Simulation summary

tetragonal NpWO6 (P4)
functional: derived from Berry phases for the Born charges (r2SCAN+U)
largest principal Born effective charge of W: 10.65 e